First-principles data

ordered GaP0.25As0.75 (space group P-4m2, tetragonal), neutral Ga on the As site (site 2 of 2), 32-atom supercell, referenced to the pure elements by DFT-PBEsol (remark: doubtful) => defect formation energy 1.77 eV
AgBaNaS4Sn (space group I-4, tetragonal) by DFT-PBEsol => calculated largest energy gap near the Fermi level 1.045 eV, calculated energy separation between the highest filled and lowest empty states 1.045 eV
Al4NiRh2Ru (space group P4mm, tetragonal) by r2SCAN+rVV10 => calculated bandgap 0.00 eV
Au2ORb4 (space group C2/m, monoclinic) by DFT-HSE06 => ΔH_f -0.50 eV per atom
ordered Hf0.25Zr0.75Sb0.5P0.5 (space group P3m1, trigonal) by DFT-PBEsol => mean density of states in a window of roughly ±0.4 eV centred on E_F 0.293 states/eV per atom
Ge2MgRh2Sr (space group P4mm, tetragonal), neutral Rh on the Mg site, 24-atom supercell, referenced to the pure elements by SevenNet-0 (machine-learned potential) => defect formation energy 1.15 eV
Rb3CrH6 (space group Fm-3m), Sr substituting for Rb (12-fold site), 1 in 12 by r2SCAN+rVV10 => highest spin magnetic moment among all atomic sites 2.231 μ_B
(11-20)-oriented ClO3Tl surface (space group R3m, rhombohedral), film thickness 8.9 Å by DFT-r2SCAN => IP 7.03 eV
TiMo2Al8 (space group Cm) by r2SCAN+rVV10 => mean density of states in a window of roughly ±0.4 eV centred on E_F 0.405 states/eV per atom
Rh8W (space group I4/mmm, tetragonal) by DFT-HSE06 (remark: doubtful: it includes the strain energy of another functional's geometry) => ΔH_f -0.20 eV per atom
SnAu2F8 (space group P-1), sheet, 2 layers by OFR2 => calculated direct band gap 1.637 eV
La8As3PSe4 (space group R-3m), S substituting for Se (site 1 of 2), 1 in 8 by DFT-PBEsol => mean density of states in a window of roughly ±0.4 eV centred on E_F 0.431 states/eV per atom